Computed values

* SnBeP2 (110) surface (space group I-42d, #122), 5.7 Å film: HSE06@PBE ionisation energy 5.7 eV
* θ-alumina (100) surface (space group C2/m, #12), 5.7 Å film: WC ionisation energy 7.1 eV
* ordered ZnGeAs1.5P0.5 (space group C2, #5): SCAN computed band gap 0.8 eV
* ordered W0.5Mo0.5S2 (space group Cm, #8), ultrathin sheet, 1 layer: PBE+D3(BJ) enthalpy of formation -0.9 eV per atom